DFT results

Calculations on a neutral Zr vacancy (site 1 of 3) in Zr5Ru (P4/mmm) (24-atom cell, Zr-rich) with r²SCAN yield a defect formation energy of 2.35 eV.
Calculations on a neutral Se vacancy in KAuCdSe2 (P-1) (30-atom cell, from the pure elements) with HSE06 (remark: doubtful: it includes the strain energy of another functional's geometry) yield a defect formation energy of 2.06 eV.
With r²SCAN, we obtain for a neutral vacant gold site (Va_Au) in rhombohedral CrAuF6 (R-3, rhombohedral) (32-atom supercell, referenced to the pure elements) (remark: doubtful) a defect formation energy of 1.39 eV.
With r²SCAN, we obtain for a neutral N vacancy (site 2 of 6) in InGa2Al5N8 (Pmm2) (32-atom cell, from the pure elements) a defect formation energy of 4.73 eV.
Calculations on a neutral platinum-on-aluminum antisite (Pt_Al) (4-fold site) in tetragonal Sr2Pt4GaAl3 (P-4m2, tetragonal) (30-atom supercell, referenced to the pure elements) with PBEsol yield a defect formation energy of 0.85 eV.
Calculations on a neutral Pd-on-Sr antisite (16-fold site) in Sr3Pd8Au (C2/m) (36-atom cell, from the pure elements) with HSE06 (remark: doubtful: it includes the strain energy of another functional's geometry) yield a defect formation energy of 2.69 eV.
With HSE06, we obtain for a neutral vacant germanium site (Va_Ge) (site 2 of 2) in rhombohedral GeSi5 (R3, rhombohedral) (silicon-rich, 48 atoms/cell) (remark: doubtful: it includes the strain energy of another functional's geometry) a defect formation energy of 4.43 eV.
Calculations on a neutral niobium-on-silicon antisite (Nb_Si) (10-fold site) in orthorhombic Ti2NbSi6 (C222, orthorhombic) (36-atom supercell, referenced to the pure elements) with r²SCAN yield a defect formation energy of 1.92 eV.
With vdW-DF-cx, we obtain for a neutral Ge vacancy in Ti2NbGe2 (P4/mbm) (40-atom cell, from the pure elements) (remark: doubtful: it includes the strain energy of another functional's geometry) a defect formation energy of 3.32 eV.
With vdW-DF2, we obtain for a neutral copper-on-sulfur antisite (Cu_S) in hexagonal KCuS (P63/mmc, hexagonal) (24-atom supercell, referenced to the pure elements) (remark: doubtful: it includes the strain energy of another functional's geometry) a defect formation energy of 3.73 eV.
Calculations on a neutral vacant nitrogen site (Va_N) in hexagonal ScTiSnN (P63mc, hexagonal) (32-atom supercell, referenced to the pure elements) with r²SCAN yield a defect formation energy of 4.73 eV.
Calculations on a neutral mercury-on-strontium antisite (Hg_Sr) in rhombohedral SrHgO2 (R-3m, rhombohedral) (28-atom supercell, referenced to the pure elements) with MACE-MPA-0+D3(BJ) (machine-learned potential) yield a defect formation energy of 6.24 eV.
Calculations on a neutral vacant potassium site (Va_K) in rhombohedral KTe3O6F (R-3, rhombohedral) (44-atom supercell, referenced to the pure elements) with r²SCAN yield a defect formation energy of 5.30 eV.
With HSE06, we obtain for a neutral hydrogen interstitial (H_i) in tetragonal TaIr2Ga (P4/mmm, tetragonal) (32-atom supercell, referenced to the pure elements) (remark: doubtful: it includes the strain energy of another functional's geometry) a defect formation energy of 0.09 eV.
Calculations on a neutral vacant silver site (Va_Ag) in rhombohedral AgVF6 (R-3, rhombohedral) (32-atom supercell, referenced to the pure elements) with r2SCAN+D3(BJ)-ATM yield a defect formation energy of 2.09 eV.
Calculations on a neutral boron interstitial (B_i) in trigonal MgZrPd (P31m, trigonal) (27-atom supercell, referenced to the pure elements) with SCAN+rVV10 (remark: doubtful: it includes the strain energy of another functional's geometry) yield a defect formation energy of -0.12 eV.
With PBEsol, we obtain for a neutral Sb interstitial in In3AsSb2 (Cm) (24-atom cell, from the pure elements) (remark: doubtful) a defect formation energy of 1.31 eV.
With HSE06, we obtain for a neutral copper-on-titanium antisite (Cu_Ti) in tetragonal Cu4TiTe4 (I-42m, tetragonal) (36-atom supercell, referenced to the pure elements) (remark: doubtful: it includes the strain energy of another functional's geometry) a defect formation energy of 3.53 eV.
Calculations on a neutral vacant platinum site (Va_Pt) (site 4 of 4) in tetragonal Sc2HfPt9 (P4/mmm, tetragonal) (24-atom supercell, referenced to the pure elements) with PBEsol yield a defect formation energy of 2.21 eV.
Calculations on a neutral C interstitial in Ba2Rh (P-3m1) (36-atom cell, Ba-rich) with HSE06 (remark: doubtful: it includes the strain energy of another functional's geometry) yield a defect formation energy of 0.51 eV.
Calculations on a neutral aluminum-on-copper antisite (Al_Cu) (site 2 of 2) in triclinic Ru2Cu3Al10 (P-1, triclinic) (30-atom supercell, referenced to the pure elements) with PET-OMat-S (machine-learned potential) yield a defect formation energy of 0.80 eV.
With r²SCAN, we obtain for a neutral Zn-on-Ge antisite (site 1 of 2) in Zn3In2Ge3N8 (Cmm2) (32-atom cell, from the pure elements) a defect formation energy of 0.00 eV.
With r²SCAN, we obtain for a neutral sulfur-on-selenium antisite (S_Se) in tetragonal Ba2TaS2Se2 (I4/mmm, tetragonal) (35-atom supercell, referenced to the pure elements) a defect formation energy of -0.17 eV.
With WC, we obtain for a neutral vacant phosphorus site (Va_P) in monoclinic BiP (P2/m, monoclinic) (bismuth-rich, 32 atoms/cell) (remark: doubtful: it includes the strain energy of another functional's geometry) a defect formation energy of 1.44 eV.
With PET-OMat-S+D3(BJ) (machine-learned potential), we obtain for a neutral Ti vacancy in BeTi (Pm-3m) (64-atom cell, Be-rich) a defect formation energy of 2.61 eV.
With MS0, we obtain for a neutral vacant strontium site (Va_Sr) in triclinic SrBiBS4 (P-1, triclinic) (28-atom supercell, referenced to the pure elements) (remark: doubtful: it includes the strain energy of another functional's geometry) a defect formation energy of 6.17 eV.
Calculations on a neutral vacant cobalt site (Va_Co) (site 3 of 4) in monoclinic TaNb2MoCo8 (Cm, monoclinic) (36-atom supercell, referenced to the pure elements) with r²SCAN yield a defect formation energy of 2.06 eV.
Calculations on a neutral vacant nickel site (Va_Ni) (next to 8 Al, 2 Ni and 4 Rh) in triclinic Rh3CoNi3Al7 (P1, triclinic) (28-atom supercell, referenced to the pure elements) with PBEsol yield a defect formation energy of 1.03 eV.
With r2SCAN+SOC, we obtain for a neutral palladium-on-bromine antisite (Pd_Br) (site 2 of 2) in monoclinic Ba4PtPdBr2 (P2/m, monoclinic) (32-atom supercell, referenced to the pure elements) (remark: doubtful: it includes the strain energy of another functional's geometry) a defect formation energy of 3.44 eV.
Calculations on a neutral titanium-on-zinc antisite (Ti_Zn) in tetragonal TiPtNiZn (I-4m2, tetragonal) (32-atom supercell, referenced to the pure elements) with PET-MAD-S 1.6 (machine-learned potential) yield a defect formation energy of 0.52 eV.
With HSE06, we obtain for a neutral O vacancy (next to 1 Fe) in Sr4FeSbO8 (Cmmm) (28-atom cell, from the pure elements) (remark: not the ground state; doubtful: it includes the strain energy of another functional's geometry) a defect formation energy of 4.73 eV.
Calculations on a neutral antimony-on-arsenic antisite (Sb_As) (site 3 of 3) in rhombohedral Al7As3Sb4 (R3m, rhombohedral) (42-atom supercell, referenced to the pure elements) with LDA (remark: doubtful: it includes the strain energy of another functional's geometry) yield a defect formation energy of 0.33 eV.